When one impact of a neutral 5 eV H atom on clean (0001) surface of ruthenium (launched straight down at a 0 K slab, toward a spot 0.1 Å from the highest Ru atom, on a line 0.10 Å from a top Ru and 1.48 Å from another Ru 2.0 Å below the top) is calculated with r2SCAN molecular dynamics (remark: one trajectory, not a mean; leaves out the loss to the electrons, which may be larger), the max. H depth relative to the highest host atom (positive below, negative above) is -1.01 Å, the nearest approach of the impinging particle to any ruthenium atom is 1.01 Å and the maximum recoil energy of any Ru target atom is 0.23 eV.